Simulation summary

When an As dangling bond (backed by two Ga and one In) with O in place of the As near the interface of Al2O3 on In0.5Ga0.5As(110) (interface 2: lower (110) face of In$_{0.5}$Ga$_{0.5}$As abutting Al$_{2}$O$_{3}$, 1.0 Å into In$_{0.5}$Ga$_{0.5}$As) is calculated with TASK (remark: one site in one model; one charge is only metastable; the defect moves or rebonds away from this site; the same calculation in HSE06 missed its lab check), the thermodynamic charge transition level ε(-1/-2) referenced to the In$_{0.5}$Ga$_{0.5}$As valence band maximum is -0.78 eV. When In on P's site near the interface of pseudomorphic In0.5Ga0.5As on InP(001) (5.2 Å into the InP from interface 1, at a site bonded to 4 In) is calculated with HSE06 hybrid DFT (remark: one site in one model; one charge is only metastable; this method missed its lab check), the thermodynamic charge transition level ε(-1/-2) referenced to the In$_{0.5}$Ga$_{0.5}$As valence band maximum is 0.88 eV, the E$_{c}$ − E(-1/-2), In$_{0.5}$Ga$_{0.5}$As is -0.36 eV, the thermodynamic charge transition level ε(-1/-2) referenced to the InP valence band maximum is 1.34 eV and the E$_{c}$ − E(-1/-2), InP is -0.02 eV.